DFT results

Q: What does transition-state theory on HSE06-D3(BJ)//r²SCAN+rVV10 give for the etch step (*O)2Si(CH3)2 + H2O(g) → (*O)Si(CH3)2(OH) + *OH (H2O breaking the Si-O back bond) on amorphous SiO2 with 4.1 Si-CH3 per nm² (at the Si that starts bonded to O at 1.64, O at 1.65, C at 1.84 and C at 1.85 Å, whose 1.64 Å bond breaks, 1.45 nm² cell) (remark: r2SCAN+rVV10 missed its lab check on barriers; a higher saddle may lie on the way; may include the release of crowding strain; one patch of a glass that a learned potential made; one site of one small amorphous model)?
A: The log10 of the rate of crossing the barrier in s⁻¹ (from the gas at 1 Torr, per free site, 25 °C) is -17.9, the log10 of the rate of crossing the barrier in s⁻¹ (from the gas at 1 Torr, per free site, 250 °C) is -9.3, the log10 of the rate of crossing the barrier in s⁻¹ (from the gas at 1 Torr, per free site, 600 °C) is -4.6, the log10 of the rate constant of crossing the barrier in s⁻¹ (from the adsorbed state, 25 °C) is -14.4, the log10 of the rate constant of crossing the barrier in s⁻¹ (from the adsorbed state, 250 °C) is -3.3 and the log10 of the rate constant of crossing the barrier in s⁻¹ (from the adsorbed state, 600 °C) is 2.6.

Task: estimate the r²SCAN+rVV10 result for a free-standing (100) film of 7 cation layers cut from body-centred tetragonal (P42/mnm) GaN (indexed on a 5.5 × 5.5 × 3.2 Å cell, bare) (remark: not checked against measurements).
Answer: mean cation Bader charge in cation layer 1 (counted from the surface, mean of both faces) 1.60 e, mean cation Bader charge in cation layer 2 (counted from the surface, mean of both faces) 1.63 e, mean cation Bader charge in cation layer 3 (counted from the surface, mean of both faces) 1.63 e and mean cation Bader charge in cation layer 4 (counted from the surface, mean of both faces) 1.63 e

Task: estimate the PBE0-D3(BJ) result for the gas-phase reaction SnMe4 + HF → SnMe3F + CH4.
Answer: magnitude of the transition state's imaginary frequency 1007 cm-1, F-H distance in the transition state (breaking bond) 1.208 Å, Sn-C distance in the transition state (breaking bond) 2.446 Å, C-H distance in the transition state (forming bond) 1.337 Å and Sn-F distance in the transition state (forming bond) 2.323 Å

Task: estimate the r²SCAN+rVV10 result for the reaction SiH3CH3(g) → SiH2CH3* + H* (dissociative adsorption) at the two atoms of one dimer (bare Si and bare Si) on clean Si(001)-2×1 with a single As atom immediately beneath the site (2.36 nm² supercell).
Answer: zero-point correction to the transition-state energy (relative to the separated reactants) 0.01 eV and zero-point correction to the reaction energy (from the separated reactants to the product) 0.05 eV

Q: What does scalar-relativistic r²SCAN give for a free pair of neutral strontium and lanthanum atoms (lowest-energy state found, zero impact parameter, as a function of c.m. collision energy) (remark: not checked against measurements; r2SCAN's free La atom has a configuration that isn't the lowest in CCSD(T))?
A: The distance of closest approach (at 1 eV) is 2.416 Å, the distance of closest approach (at 3 eV) is 2.187 Å, the distance of closest approach (at 10 eV) is 1.893 Å, the distance of closest approach (at 30 eV) is 1.598 Å and the distance of closest approach (at 100 eV) is 1.263 Å.

Task: estimate the ωB97M-V//ωB97X-D3(BJ) result for the gas-phase dissociative electron attachment e⁻ + TaH2Cl3 → TaHCl3 + H⁻ (remark: not checked against measurements).
Answer: thermochemical threshold energy at 0 K 1.72 eV

Task: estimate the HISS result for interstitial H near the interface of pseudomorphic Si on Si0.75Ge0.25(001) (8.2 Å into Si$_{0.75}$Ge$_{0.25}$ from interface 1, Si coordination 2 (charge +1) and 1 (charge -1)) (remark: one site in one model; the same calculation in HSE06 missed its lab check).
Answer: transition level above valence band of Si0.75Ge0.25 (+1/-1) 0.77 eV

Task: estimate the r2SCAN result for a Ga-on-Al substitution paired with a vacancy on the O sublattice in alpha-Al$_2$O$_3$ (charge +2, atom: Ga with 5 O at 1.82 to 2.06 Å, part of the defect).
Answer: Bader charge of Ga (ground state) 1.92 e

Task: estimate the ωB97M-V//ωB97X-D3(BJ) result for electron-impact ion-pair formation from gas-phase CoFCl$_2$ giving CoCl$_2$⁺ and F⁻ (remark: not checked against measurements).
Answer: thermochemical threshold energy at 0 K 10.12 eV

Task: estimate the HSE06 result for a Ru-on-Al substitution in zinc-blende AlP (F$\bar{4}$3m, #216).
Answer: zero phonon line (electron capture at charge +1) 1.15 eV, relaxation energy (electron capture at charge +1) 0.25 eV, mean phonon energy (electron capture at charge +1) 39 meV, lower bound on the Huang Rhys factor (electron capture at charge +1) 6.5, classical barrier to nonradiative capture (electron capture at charge +1) 0.80 eV and emission peak if radiative (electron capture at charge +1) 0.90 eV

Task: estimate the rev-vdW-DF2//r²SCAN+rVV10 result for AlMe2Cl adsorbed on InP(100)-(2×2), ending in P dimers with one H each (coverage 0.72 per nm², intact) (remark: not checked against measurements; at best metastable, as a reacted form is lower in r2SCAN+rVV10).
Answer: adsorption energy (against half a free [AlMe2Cl]2 molecule) -0.61 eV

Q: What does r2SCAN give for interstitial Cl in amorphous InGaZnO4 (Fermi level at the conduction band minimum, against ½Cl2) (remark: a learned potential made the glass; not checked against measurements)?
A: The standard deviation over sites of the formation energy (charge -1) is 0.47 eV.

Q: What does HSE06-D3(BJ)//r²SCAN+rVV10 give for the reaction O-H* + hexyne → O-(hexyne·H)* (hexyne = 3-hexyne) on amorphous HfO$_2$ with 6.7 OH/nm² (surface cell area 1.19 nm²) (remark: not checked against measurements; one patch of a glass that a learned potential made)?
A: The reaction energy (from the separated reactants to the adsorbed products) is -2.05 eV.

Task: estimate the HSE06 on r²SCAN geometries result for a Ga atom (bonded to 5 O; to 4 O without the defect; 2.53 Å from the defect) at interstitial H (charge -1; as a hydroxyl; nearest metals Ga at 2.5 Å, Ga at 2.5 Å, Ga at 2.5 Å, In at 2.5 Å and Ga at 3.1 Å) in amorphous oxide of In and Ga in the atomic ratio 1:1 (remark: such values missed their lab check; a learned potential made the glass; metals trap two of the electrons, and in HSE06 such forms are almost never as stable as charge +1; includes a lasting rearrangement of the glass).
Answer: quadrupole coupling C_Q of ⁷¹Ga -10.2 MHz

Task: estimate the r2SCAN result for a Ga atom (neighbours O at 1.83, 1.83, 1.85 and 1.97 Å; nearest metal Ga at 3.04 Å; 4.5 Å from the defect) at an O vacancy holding two H (charge +1; as H2; the missing O was bonded to 3 Ga; nearest metals Ga at 2.2 Å, Ga at 2.2 Å, Ga at 2.5 Å, In at 3.5 Å and Ga at 3.7 Å) in amorphous oxide of In and Ga in the atomic ratio 1:5 (remark: a learned potential made the glass; it may ionize in a larger cell; this form is never the stable one in HSE06).
Answer: net s spin on the atom (in its PAW sphere) 0.003 electrons, net p spin on the atom (in its PAW sphere) 0.002 electrons and net d spin on the atom (in its PAW sphere) 0.000 electrons

Task: estimate the PBEsol result for the band of the antisymmetric Si-H stretch of SiH3 bonded to Si (one mode per cell) at the reacting site after the step SiH4(g) → SiH3* + H* (at the two atoms of one dimer (bare Si and bare Si)) on clean Si0.25Ge0.75(001)-2×1 (2.5 nm² surface cell) (remark: the product may have lower forms).
Answer: harmonic wavenumber 2148 cm-1

Task: estimate the DD-PBE0 result for an interstitially incorporated H$_2$ molecule in amorphous gallium-zinc oxide (Ga:Zn molar ratio of 5:1) (averaged over sites adjacent to voids, E$_F$ at the CBM, relative to H$_2$ gas) (remark: a learned potential made the glass; not checked against measurements).
Answer: formation energy (charge 0, where H2 stays whole) 0.27 eV

Q: What does r2SCAN give for Zr$_3$Te (I$\bar{4}$, #82) (crystal structure from r2SCAN)?
A: The mean Fermi velocity is 1.75 ×10⁵ m/s.

Task: estimate the r²SCAN-D4//ωB97X-D3(BJ) result for the gas-phase dissociative electron attachment e⁻ + Co(CO)2(NO)(NCMe) → Co(CO)2(NCMe) + NO⁻ (NCMe: acetonitrile) (remark: not checked against measurements).
Answer: thermochemical threshold energy at 0 K 2.11 eV

Q: What does harmonic transition-state theory on rev-vdW-DF2 give for the reaction CH2NHC* → CHNHC* + H* on Ir(111) (remark: this method missed its lab check on barriers)?
A: The log10 of the forward rate constant in s⁻¹ (200 °C) is 6.7, the log10 of the forward rate constant in s⁻¹ (300 °C) is 7.9, the log10 of the forward rate constant in s⁻¹ (400 °C) is 8.7 and the log10 of the backward rate constant in s⁻¹ (300 °C, per site at unit coverages) is 7.4.

Task: estimate the r²SCAN-D4//ωB97X-D3(BJ) result for the gas-phase ion-pair formation e⁻ + AlCl(OSiMe3) → AlCl⁻ + OSiMe3⁺ (rearranged) + e⁻ (remark: not checked against measurements).
Answer: thermochemical threshold energy at 0 K 9.63 eV

Q: What does LC-ωPBE-D3(BJ)/SMD//B3LYP-D4 with no outer waters give for the formation of [VO(NH$_3$)(H$_2$O)$_4$]²⁺ from [VO(H$_2$O)$_5$]²⁺ and NH$_3$ in aqueous solution with release of H$_2$O (remark: the same calculation in ωB97M-V/SMD missed its lab check; the method's mean absolute error on like measurements is 8.8 log units)?
A: The log10 of the binding constant at 25 °C is 7.4.

Q: What does HSE06 on r²SCAN+rVV10 geometries give for the ilmenite polymorph of AgTaO$_3$ (unstressed) (remark: not checked against measurements; the ilmenite-type cell's phonons weren't tested)?
A: The energy relative to the perovskite phase is 4.4 meV per formula unit.

Task: estimate the r²SCAN+rVV10 result for the tetragonal (P42/nmc) phase of ZrO$_2$ doped with Mg on 3.12% of cation sites, with 1.56% of the O sites vacant for charge compensation (epitaxial constraint: polar phase (001), biaxial strain -2%, orientation of lowest energy for this phase, 1 SQS, Zr$_{31}$MgO$_{63}$) (remark: this method missed its lab check).
Answer: mean static permittivity (at fixed strain) 37.4, static permittivity normal to the film (at fixed strain, with its fourfold axis in the film's plane) 50.0, lowest principal static permittivity (at fixed strain) 19.1, middle principal static permittivity (at fixed strain) 42.5 and highest principal static permittivity (at fixed strain) 50.5

Q: What does r2SCAN give for a Ge-on-Mg substitution in MgAl$_2$O$_4$ spinel?
A: The distance from the Ge atom to its nearest neighbour, O (charge +2) is 1.78 Å and the displacement of the Ge atom from the lattice site (charge +2) is 0.00 Å.

Q: What does PBEsol on rescaled r²SCAN geometries give for an unsupported (111) film with a thickness of 3.06 nm, made of TiN (Fm$\bar{3}$m, #225) (25 atomic layers, Ti-terminated on both sides, T = 300 K, transport along [10$\bar{1}$]) (remark: not checked against measurements)?
A: The ballistic conductance per width is 28.0 G₀/nm, the ballistic conductance per cross-sectional area is 0.715 ×10¹⁵ S/m², the ratio to the bulk's ballistic conductance per area is 0.564, the ratio to the bulk's conductivity (at the same constant relaxation time) is 0.349 and the share of the ballistic conductance in the majority spin channel is 48 %.

Task: estimate the r2SCAN result for an O atom (bonded to 2 In and 2 Zn at 1.92 to 2.59 Å) in amorphous In-Zn oxide (In:Zn = 1:2) (defect-free, quenched sample 2) (remark: such values missed their lab check; a learned potential made the glass).
Answer: quadrupole coupling C_Q of ¹⁷O 2.02 MHz and field-gradient asymmetry η 0.07

Task: estimate the optB88-vdW//rev-vdW-DF2 result for AlH[MeC(NMe)2] on the Co(0001) surface (Me-amd: N,N'-dimethylacetamidinate) (remark: the same calculation in rev-vdW-DF2 missed its lab check).
Answer: formation energy (against Al(s), CH4(g), NH3(g) and H2(g)) 1.36 eV

Task: estimate the rev-vdW-DF2 result for the reaction Si$_3$H$_8$* + Cl* → SiH$_3$SiH$_2$SiH$_2$* + HCl* on Si-terminated NiSi$_2$(111).
Answer: Si-H distance in the transition state (breaking bond) 1.87 Å, H-Cl distance in the transition state (forming bond) 1.59 Å, magnitude of the transition state's imaginary frequency (rigid slab) 851 cm-1, net Bader charge on the adsorbate in the transition state -0.30 e and zero-point correction to the forward barrier -0.12 eV

Q: What does HSE06 (partly with r²SCAN force constants) give for beta-Ga$_2$O$_3$ (C2/m, #12) (remark: the longest shear waves are probably too slow)?
A: The direction-averaged slow transverse sound speed is 3.26 km/s and the direction-averaged fast transverse sound speed is 4.17 km/s.

Task: estimate the DLPNO-CCSD(T)/CBS//B3LYP-D4 plus ωB97M-V/SMD solvation result for Ge-H bond cleavage in GeH(SiH$_3$)$_2$-H (SiGe cluster model) by aqueous HF (3 additional explicit water molecules, 1 M etchant, direct pathway without adduct formation) (remark: this method missed its lab check; ωB97M-V's barriers for Ge and SiGe are far above those from measured etch rates).
Answer: Gibbs energy barrier at 25 °C (largest rise from the reactants or any minimum reached first) 167.7 kJ/mol and log10 of the Eyring rate per bond in s⁻¹ (25 °C, 1 mol/L of etchant) -16.6

Q: What does ωB97X-D3(BJ) give for gaseous W(C6H6)(CO)3⁺ (doublet, cation of: (benzene)tricarbonyltungsten)?
A: The lowest Hirshfeld spin population on one carbonyl ligand is 0.05 and the highest Hirshfeld spin population on one carbonyl ligand is 0.11.